Simulation summary

Task: estimate the DFT-HSE06 result for near-interface P_Si in SiO2/4H-SiC (polar faces) (2.3 Å into the amorphous SiO2 from interface 2, the C face, (000-1), of 4H-SiC against SiO2, at a site bonded to 1 C + 3 O) (remark: one site in one model; a metastable level; this method missed its lab check).
Answer: transition level above valence band of 4H-SiC (0/-1) 2.23 eV, transition level below conduction band of 4H-SiC (0/-1) 0.90 eV, transition level above valence band of amorphous SiO2 (0/-1) 4.49 eV and transition level below conduction band of amorphous SiO2 (0/-1) 2.98 eV